First-principles data

an extra B atom in amorphous Ta75Si25, relaxed from the largest voids, mean over sites
functional: DFT (r2SCAN)
remark: not checked against measurements; a learned potential made the glass
solution energy (against bulk B): -0.70 eV

AlTiN2 (space group I41/amd, tetragonal), Mg_i center, ordered alloy
functional: RPBE on r²SCAN geometries
remark: not checked against measurements; a lower, disordered structure isn't counted; it pushes an atom of Al off its site
solution energy (against bulk Mg): 7.93 eV

interstitial Ga in densified vitreous SiO2, defect charge +3, E_F at mid-gap, mean over cells (lowest-energy site in each)
functional: DFT (r2SCAN)
remark: not checked against measurements; the glass is a bond-switching model
solution energy (against bulk Ga): 5.63 eV
solution energy (against a free Ga atom): 2.79 eV

Al3Ru2 (space group I4/mmm, tetragonal), Cr_Ru center, element-rich limits at μ_i = μ_i(pure element) or where a vacancy formation energy reaches zero, other compounds neglected
functional: DFT (r2SCAN)
remark: not checked against measurements
solution energy (Ru-rich, Cr from bulk Cr): 1.30 eV
solution energy (Al-rich, Cr from bulk Cr): -0.61 eV

NiSi2 (space group Fm-3m, cubic), Re_Si center
functional: PBEsol on r²SCAN geometries
remark: not checked against measurements
solution energy (against bulk Re and bulk Si): 1.49 eV

AlIr (space group Pm-3m, cubic), Zn_Al center
functional: DFT (r2SCAN)
remark: not checked against measurements; the ideal crystal is unstable in this method
solution energy (against bulk Zn and bulk Al): 0.88 eV

excess Ru atom in non-crystalline GeSe, defect charge +2, E_F at mid-gap, mean over cells (lowest-energy site in each)
functional: DFT (r2SCAN)
remark: not checked against measurements; a learned potential made the glass; the glass settled further in some cells
solution energy (against bulk Ru): 0.00 eV
solution energy (against a free Ru atom): -6.27 eV

excess Ca atom in non-crystalline TiO2, defect charge +2, E_F at mid-gap, mean over cells (lowest-energy site in each)
functional: HSE06 on r²SCAN geometries
remark: not checked against measurements; a learned potential made the glass
solution energy (against a free Ca atom): -8.58 eV

Mo3Al (space group Pm-3n), P trapped at a vacancy of Mo, P next to 11 Mo and 1 Al, one Al atom moved from its own site to a site of Mo, including the vacancy's formation, P taken from PH3 with release of H2, removed Mo referred to the pure element
functional: PBEsol on rescaled r²SCAN geometries
remark: not checked against measurements
solution energy (without zero-point energy): 0.58 eV
solution energy (with zero-point energy from r2SCAN): 0.39 eV

excess Ni atom in non-crystalline Zr2Al2O7, defect charge +3, E_F at mid-gap, mean over cells (lowest-energy site in each)
functional: DFT (r2SCAN)
remark: not checked against measurements; a learned potential made the glass
solution energy (against bulk Ni): 2.41 eV
solution energy (against a free Ni atom): -2.18 eV

AlTi2N (space group P63/mmc, hexagonal), Li_Ti center
functional: DFT (r2SCAN)
remark: not checked against measurements
solution energy (against bulk Li and bulk Ti): 1.87 eV

IrSi (space group Pnma), Y on Ir's site, rich limits set by the pure elements or spontaneous vacancies, ignoring other compounds
functional: optB86b-vdW on r²SCAN geometries
remark: not checked against measurements
solution energy (Ir-rich, Y from bulk Y): 0.76 eV
solution energy (Si-rich, Y from bulk Y): -0.54 eV

AuAl2 (space group Fm-3m), S trapped at a vacancy of Au, S next to 8 Al, including the vacancy's formation, S taken from H2S with release of H2, removed Au referred to the pure element
functional: DFT (r2SCAN)
remark: not checked against measurements
solution energy (without zero-point energy): 1.57 eV
solution energy (with zero-point energy): 1.45 eV

NbN (space group P-6m2, hexagonal), O_i center, lowest-energy site, O coordinated by 3 Nb and 6 N, O from H2O with H2 as by-product
functional: PBEsol on rescaled r²SCAN geometries
remark: not checked against measurements
solution energy (without zero-point energy): 3.02 eV
solution energy (with zero-point energy from r2SCAN): 2.85 eV

Al2Pt (space group Fm-3m, cubic), Mo_Al center, element-rich limits at μ_i = μ_i(pure element) or where a vacancy formation energy reaches zero, other compounds neglected
functional: PBEsol on r²SCAN geometries
remark: not checked against measurements
solution energy (Pt-rich, Mo from bulk Mo): 1.09 eV
solution energy (Al-rich, Mo from bulk Mo): 2.39 eV

AlTi2C (space group P63/mmc, hexagonal), La_Al center
functional: RPBE on r²SCAN geometries
remark: not checked against measurements
solution energy (against bulk La and bulk Al): 1.99 eV

CoSi (space group P213, cubic), I bound to the Si vacancy, I with 7 Co and 6 Si neighbors, incl. vacancy formation, μ_I from HI with H2 released, μ_Si from pure Si
functional: DFT (r2SCAN)
remark: not checked against measurements
solution energy (without zero-point energy): 6.48 eV
solution energy (with zero-point energy): 6.51 eV

excess Ag atom in non-crystalline Ru72B28, seeded in the largest open-volume sites and relaxed, site-averaged
functional: DFT (r2SCAN)
remark: not checked against measurements; a learned potential made the glass
solution energy (against bulk Ag): 2.29 eV
solution energy at the easiest hop's saddle (against bulk Ag): 4.41 eV

TiC (space group Fm-3m, cubic), Cl bound to the C vacancy, Cl with 6 Ti and 12 C neighbors, incl. vacancy formation, μ_Cl from HCl with H2 released, μ_C from pure C
functional: r²SCAN+rVV10 on rescaled r²SCAN geometries
remark: not checked against measurements
solution energy (without zero-point energy): 1.19 eV
solution energy (with zero-point energy from r2SCAN): 1.21 eV

ZrSi2 (space group Cmcm), Mo on Si's site, the lowest of the inequivalent sites, rich limits set by the pure elements or spontaneous vacancies, ignoring other compounds
functional: RPBE on r²SCAN geometries
remark: not checked against measurements
solution energy (Zr-rich, Mo from bulk Mo): 0.95 eV
solution energy (Si-rich, Mo from bulk Mo): 1.78 eV

Ti5Si3 (space group P63/mcm, hexagonal), Bi_Si center, element-rich limits at μ_i = μ_i(pure element) or where a vacancy formation energy reaches zero, other compounds neglected
functional: DFT (r2SCAN)
remark: not checked against measurements
solution energy (Ti-rich, Bi from bulk Bi): 0.10 eV
solution energy (Si-rich, Bi from bulk Bi): 2.27 eV

excess W atom in non-crystalline Ta39Al14N47, seeded in the largest open-volume sites and relaxed, site-averaged
functional: DFT (r2SCAN)
remark: not checked against measurements; a learned potential made the glass
solution energy (against bulk W): 2.51 eV

TiB2 (space group P6/mmm, hexagonal), Y_Ti center
functional: RPBE on r²SCAN geometries
remark: not checked against measurements; may not be converged with the cell's size
solution energy (against bulk Y and bulk Ti): 2.70 eV

AlRh (space group Pm-3m, cubic), Sc_Al center
functional: PBEsol on r²SCAN geometries
remark: not checked against measurements
solution energy (against bulk Sc and bulk Al): 0.08 eV

Ni2Si (space group Pnma, orthorhombic), Re_Si center
functional: optB86b-vdW on r²SCAN geometries
remark: not checked against measurements
solution energy (against bulk Re and bulk Si): 3.24 eV

NbB2 (space group P6/mmm, hexagonal), Ca_Nb center
functional: PBEsol on r²SCAN geometries
remark: not checked against measurements
solution energy (against bulk Ca and bulk Nb): 1.01 eV

Ag (space group Fm-3m, cubic), K_Ag center
functional: optB86b-vdW on r²SCAN geometries
remark: not checked against measurements
solution energy (against bulk K): 1.23 eV

single Ag impurity in phosphosilicate glass at 1 P : 8 Si, defect charge +1, E_F at mid-gap, mean over cells (lowest-energy site in each)
functional: PBEsol on r²SCAN geometries
remark: not checked against measurements; the glass is a bond-switching model
solution energy (against bulk Ag): 1.63 eV
solution energy (against a free Ag atom): -1.46 eV

interstitial In atom in a-SiOₓ (x = 1.75), charge 0 e, most stable site in each amorphous cell, cell-averaged
functional: DD-PBE0 on r²SCAN geometries
remark: not checked against measurements; the glass is a bond-switching model
solution energy (against a free In atom): -0.08 eV

TiSi (space group Pnma, orthorhombic), Mg_Ti center
functional: optB86b-vdW on r²SCAN geometries
remark: not checked against measurements
solution energy (against bulk Mg and bulk Ti): 2.31 eV

an extra Ir atom in silicon-rich hydrogenated amorphous silicon nitride (SiN:H) with 13% H, charge +3, Fermi level at mid-gap, mean over cells' lowest sites
functional: DFT (r2SCAN)
remark: not checked against measurements; the glass is a bond-switching model
solution energy (against bulk Ir): 3.71 eV
solution energy (against a free Ir atom): -3.40 eV

Mo2C (space group Pbcn), Rh on Mo's site
functional: PBEsol on r²SCAN geometries
remark: not checked against measurements
solution energy (against bulk Rh and bulk Mo): 0.99 eV